Within DFT (PBEsol), MoWTa$_{2}$ [Fm-3m] (remark: doubtful) is found to have an average DOS within approximately ±0.2 eV of the Fermi level of 0.694 states/eV per atom and a ⟨v$_{F}$⟩ of 6.898 10⁵ m/s. Sn$_{2}$PdLaSi [I4mm] was studied in TM, where its E$_{form}$ equals -0.73 eV per atom.